Calculated properties

With r2SCAN, we obtain for Zn at the Σ11 (113)[1-10] STGB of Rh (fcc) (solute in place of Rh, solute density per area 8.35 nm⁻²) a minimum Zn-Rh distance of 2.51 angstrom, a nearest-neighbor Zn-Zn distance (shortest) of 2.69 angstrom, a Bader charge of the Zn solute of 0.44 e and a normal expansion relative to the clean grain boundary of -0.04 angstrom.